Simulation summary

Within r2SCAN meta-GGA, GeSiN₂O in #8 (-0.75% biaxial strain in the (100) plane) is found to have an electron effective mass of 0.41 m_e.
As measured, SiC (F-43m) has an electron mass of 0.31 m_e (zincblende). 3C-carborundum in #216 was studied in DFT (PBEsol), where its electron effective mass equals 0.29 m_e.
MnB₂ZrO₆ in #148 was studied in DFT (PBE), where its electron effective mass equals 1.50 m_e.
Within DFT (PBEsol), a sheet of WSSe (+2% uniaxial strain in its plane, at right angles to a shortest lattice vector) is found to have an electron effective mass of 0.36 m_e.
NbVO₅ in #8 (+1.6% biaxial strain in the (001) plane) was studied in DFT (PBEsol), where its electron effective mass equals 1.04 m_e.
Within DFT (PBEsol), YIn₄N₅ in #87 (-0.75% biaxial strain in the (001) plane) is found to have an electron effective mass of 0.12 m_e.
Within DFT (PBEsol), Y₂Sc₃In₂N₇ in #160 (-0.5% biaxial strain in the (0001) plane) is found to have an electron effective mass of 0.42 m_e.
Within r2SCAN meta-GGA, Sc₃GaAl₂N₆ in #8 is found to have an electron effective mass of 0.29 m_e.
Pb₃HfZr₂O₉ in #156 (-1.5% biaxial strain in the (0001) plane) was studied in DFT (PBEsol), where its electron effective mass equals 0.35 m_e.
SrAl₂TiO₆ in #123 was studied in DFT-LDA, where its electron effective mass equals 0.83 m_e.
hafnium titanate (HfTiO₄) in #166 was studied in vdW-DF, where its electron effective mass equals 1.06 m_e.
Measurements on CuBr (F-43m) find an electron mass of 0.2 m_e (zincblende). gamma-CuBr in F-43m was studied in DFT (PBE), where its electron effective mass equals 0.13 m_e.
CdSn₃O₄ in #99 was studied in DFT-LDA (remark: doubtful), where its electron effective mass equals 0.92 m_e.
Pb₂HfZrO₆ in #107 (at 5 GPa) was studied in optB88-vdW, where its electron effective mass equals 0.29 m_e.
Within DFT (PBE), Al2AsSb in R3m is found to have an electron effective mass of 0.09 m_e.
Ba2ZrPbO6 in P4/mmm was studied in DFT (PBEsol), where its electron effective mass equals 0.21 m_e.
Within DFT (PBEsol), Hf₃TiS₈ in #121 (remark: doubtful) is found to have an electron effective mass of 3.08 m_e.
Within DFT (PBEsol), Ag₃SnP₇ in #11 is found to have an electron effective mass of 0.31 m_e.
Within DFT (PBEsol), NaBaZrBiO₆ in #216 (-0.5% biaxial strain in the (001) plane) (remark: doubtful) is found to have an electron effective mass of 0.34 m_e.
W₂Se₃S in #8 (+3% biaxial strain in the (100) plane) was studied in PBE+D3(BJ) (remark: doubtful), where its electron effective mass equals 0.46 m_e.
Within DFT (PBE), dialuminum triselenide (Al₂Se₃) in #167 (on the lattice of Al2S3) is found to have an electron effective mass of 0.35 m_e.
Y2InGaO6 in P-6m2 (+2% biaxial strain in the (0001) plane, other dimensions held) was studied in DFT (PBEsol), where its electron effective mass equals 0.36 m_e.
Within mBJ, Li₂ThN₂ in #147 (at 6 GPa) is found to have an electron effective mass of 1.64 m_e.
Within PBE+D3, P-aurous bromide (+2.4% biaxial strain in the (001) plane) is found to have an electron effective mass of 0.77 m_e.